Hf8Ga2C3N3 [P-3m1], neutral Ga-on-C antisite (site 1 of 2), 48-atom cell, from the pure elements | r2SCAN meta-GGA | formation energy E_f: 5.0 eV
KLaTi2O6 [C2/m], neutral O vacancy (4-fold site), 30-atom cell, from the pure elements | r2SCAN+rVV10 | formation energy E_f: 6.2 eV
In₂Al₄PSb₅ [#1], neutral In_Al defect (site 4 of 4), 24-atom cell, chemical potentials of the pure elements | DFT (PBEsol) | formation energy E_f: 0.3 eV
TaIrRhZn [#119], neutral V_Ta defect, 32-atom cell, chemical potentials of the pure elements | SevenNet-0 (machine-learned potential) (remark: doubtful: it relaxed to a cell whose proportions differ from the given one's by over 8%) | formation energy E_f: 1.4 eV
TaCl4 [C2/m], neutral Cl vacancy (site 2 of 3), 40-atom cell, Cl-rich | DFT (PBEsol) (remark: doubtful: it includes the strain energy of another functional's geometry) | formation energy E_f: 3.3 eV
Zr2O [P-31m], neutral O vacancy (site 1 of 2), 27-atom cell, Zr-rich | r2SCAN+SOC | formation energy E_f: 0.1 eV
Ga₃AlAs₂Sb₂ [#1], neutral Ga_As defect (next to 1 Al and 3 Ga), 32-atom cell, chemical potentials of the pure elements | r2SCAN+D4 (remark: doubtful: it includes the strain energy of another functional's geometry) | formation energy E_f: 2.0 eV
BaPdP [P213], neutral Ba vacancy, 24-atom cell, from the pure elements | r2SCAN meta-GGA | formation energy E_f: 3.1 eV
K₃ScTa₂O₉ [#164], neutral V_Ta defect, 30-atom cell, chemical potentials of the pure elements | MS2 (remark: doubtful: it includes the strain energy of another functional's geometry) | formation energy E_f: 17.6 eV
Ca2Rh3CuSb4 [P-4m2], neutral H interstitial, 30-atom cell, from the pure elements | r2SCAN+SOC (remark: doubtful: it includes the strain energy of another functional's geometry) | formation energy E_f: 0.2 eV
BaZrGeO₅ [#15], neutral V_Ba defect, 32-atom cell, chemical potentials of the pure elements | r2SCAN meta-GGA | formation energy E_f: 10.1 eV
Al₃BN₂P₂ [#156], neutral Hᵢ defect, 32-atom cell, chemical potentials of the pure elements | r2SCAN+rVV10 | formation energy E_f: 0.6 eV
Ga2Al4AsSb5 [Pmm2], neutral Li interstitial, 24-atom cell, from the pure elements | PBEsol+D3(BJ) (remark: doubtful: it includes the strain energy of another functional's geometry) | formation energy E_f: -0.2 eV
MgZn₃S₂Te₂ [#156], neutral V_Te defect (site 2 of 4), 48-atom cell, chemical potentials of the pure elements | r2SCAN+D4 | formation energy E_f: 2.7 eV
Rh₂AgZn₃ [#123], neutral Ag_Rh defect, 24-atom cell, chemical potentials of the pure elements | DFT (PBEsol) | formation energy E_f: 0.6 eV
Sc₄GeSe₃ [#139], neutral V_Ge defect, 32-atom cell, chemical potentials of the pure elements | PET-OMat-S (machine-learned potential) | formation energy E_f: 2.7 eV
Y₂C electride [#166], neutral Oᵢ defect, 36-atom host supercell, C-rich regime | HSE06 hybrid DFT (remark: doubtful: it includes the strain energy of another functional's geometry) | formation energy E_f: -5.8 eV
Hf₆RuIn₂ [#189], neutral Ru_Hf defect (14-fold site), 27-atom cell, chemical potentials of the pure elements | r2SCAN meta-GGA | formation energy E_f: 0.5 eV
In4Ga3Te6Se [P-1], neutral Se-on-In antisite (next to 1 Se and 5 Te), 28-atom cell, from the pure elements | BEEF-vdW (remark: doubtful: it includes the strain energy of another functional's geometry) | formation energy E_f: 0.9 eV
TiCrCo2 [P4/mmm], neutral Cr-on-Ti antisite, 32-atom cell, from the pure elements | DFT (PBEsol) | formation energy E_f: 1.7 eV
Ca₂LaZn₂Ga₂ [#166], neutral V_Zn defect, 28-atom cell, chemical potentials of the pure elements | HSE06 hybrid DFT (remark: doubtful: it includes the strain energy of another functional's geometry) | formation energy E_f: 1.4 eV
Pb₂CdSn₂S₅ [#12], neutral Sn_Pb defect, 30-atom cell, chemical potentials of the pure elements | TM (remark: doubtful: it includes the strain energy of another functional's geometry) | formation energy E_f: 0.4 eV
YPd₉In₂ [#123], neutral Nᵢ defect, 24-atom cell, chemical potentials of the pure elements | r2SCAN meta-GGA | formation energy E_f: 1.4 eV
YZrZn4 [F-43m], neutral Zn vacancy, 24-atom cell, from the pure elements | DFT (PBEsol) | formation energy E_f: 1.7 eV
RuSbP [#31], neutral V_Ru defect, 24-atom cell, chemical potentials of the pure elements | DFT-LDA (remark: doubtful: it includes the strain energy of another functional's geometry) | formation energy E_f: 3.3 eV
Cs₂ZnF₅ [#123], neutral V_F defect (5-fold site), 32-atom cell, chemical potentials of the pure elements | DFT (PBEsol) | formation energy E_f: 0.5 eV
LaNiGeN [#129], neutral V_La defect, 32-atom cell, chemical potentials of the pure elements | r2SCAN meta-GGA | formation energy E_f: 4.9 eV
Mo₄S₇Te [#8], neutral V_S defect (site 4 of 7), 24-atom cell, chemical potentials of the pure elements | MS-B86bl (remark: doubtful: it includes the strain energy of another functional's geometry) | formation energy E_f: 2.6 eV
Zr5Pb3Te [P63/mcm], neutral Pb vacancy, 36-atom cell, from the pure elements | rev-vdW-DF2 (remark: doubtful: it includes the strain energy of another functional's geometry) | formation energy E_f: 3.1 eV
Co₃Se₄O₁₀Cl₂ [#12], neutral Hᵢ defect, 38-atom cell, chemical potentials of the pure elements | DFT (PBEsol) | formation energy E_f: 0.0 eV
SrGe₂I₆, neutral Ge_I defect (next to 1 Ge and 2 Sr) in a sheet, 27-atom cell, chemical potentials of the pure elements | r2SCAN meta-GGA (remark: doubtful: it includes the strain energy of another functional's geometry) | formation energy E_f: 4.3 eV
Sc₆Sb₂P [#189], neutral Scᵢ defect, 27-atom cell, chemical potentials of the pure elements | SevenNet-l3i5 (machine-learned potential) | formation energy E_f: 2.2 eV